DFT results

| crystal | space group | case | theory | density of electronic states g(E) within roughly 0.2 eV on either side of the Fermi level [states/eV per atom] |
|---|---|---|---|---|
| ordered In0.75Ga0.25 | Cmmm | under 1 GPa | LDA | 0.416 |